intermetallic La₂HfZrPt₂ [Ibam] was studied in DFT (PBEsol), where its DOS near EF (about ±0.4 eV) equals 0.869 states/eV per atom, its GH equals 22.83 GPa, its polycrystalline Young's modulus (Hill) equals 63.46 GPa, its Poisson's ratio (Hill) equals 0.390, its longitudinal sound speed in the polycrystalline material equals 3.483 km/s and its transverse elastic wave velocity in the polycrystal equals 1.480 km/s.
Within DFT (LDA), a Bi-for-Fe substitution in L21 Co₂FeSi (25% Bi-doped) is found to have a DOS near EF (about ±0.4 eV) of 1.069 states/eV per atom, a near-EF spin polarization of -49.37 %, a M_tot per cell of 15.66 Bohr magnetons and a largest local spin magnetic moment μ_spin of 2.628 Bohr magnetons.
Within optB86b-vdW, the tungsten molybdenum chromium nitride W₃Mo₃Cr₂N₈ [P3m1] is found to have a DOS near EF (about ±0.4 eV) of 0.519 states/eV per atom.
A neutral La antisite on the Y site (site 4 of 5) in intermetallic LaY₁₄Zr [P4/mmm] (32 atoms/cell) was studied in HSE03, where its DOS near EF (about ±0.4 eV) equals 1.435 states/eV per atom.
A Cu-for-Pt substitution in intermetallic Mg₅YPt [Cmcm] (1 of 6 replaced) was studied in hybrid DFT (HSE06), where its DOS near EF (about ±0.4 eV) equals 0.404 states/eV per atom.
Within DFT (PBEsol), a Zn-for-Fe substitution in CsCl-type iron monoaluminide (1 of 16 replaced) is found to have a DOS near EF (about ±0.4 eV) of 1.064 states/eV per atom, a near-EF spin polarization of -52.90 %, a M_tot per cell of 9.254 Bohr magnetons and a largest local spin magnetic moment μ_spin of 1.397 Bohr magnetons.
the hafnium titanium germanide HfTiGe [P31m] was studied in rev-vdW-DF2, where its DOS near EF (about ±0.4 eV) equals 0.671 states/eV per atom.
A neutral Co-on-Ni antisite (6-fold site) in Sc3Co2Ni7 [C2/m] (36-atom cell) was studied in DFT (PBEsol), where its DOS near EF (about ±0.4 eV) equals 1.079 states/eV per atom, its near-EF spin polarization equals -33.48 %, its M_tot per cell equals 11.33 Bohr magnetons and its largest local spin magnetic moment μ_spin equals 1.318 Bohr magnetons.